compound	symmetry	theory	result	observed
Ca₃Sc₄O₈	#212	r²SCAN	least plasma energy over polarisations 2.81 eV; ratio of the second-greatest to the greatest of the three principal plasma energies 1; share of sunlight that a flat surface absorbs 55 %; transmittance of daylight through a film 10 nm thick 96 %; plasmonic quality −ε1/ε2 at 633 nm 0.06; reflectance at 633 nm 20 %	-
skippenite (Bi₂TeSe₂)	#166	r2SCAN+rVV10	lattice thermal conductivity along a at 300 K by the Boltzmann equation in r2SCAN 2.17 W/(m K); lattice thermal conductivity along b at 300 K by the Boltzmann equation in r2SCAN 2.17 W/(m K); lattice thermal conductivity along c at 300 K by the Boltzmann equation in r2SCAN 0.79 W/(m K); free path beyond which half of the heat is carried at 300 K by the Boltzmann equation in r2SCAN 23.2 nm; mean lattice thermal conductivity with one isotope of each element at 300 K by the Boltzmann equation in r2SCAN 1.72 W/(m K); share of the heat-carrying phonons' scattering that is by four-phonon collisions at 300 K by the Boltzmann equation in r2SCAN 7.4 %	thermal conductivity 1.45 W/(m K) (n-type, conductivity 8.3e4 S/m), thermal conductivity 1.45 W/(m K) (total, n-type)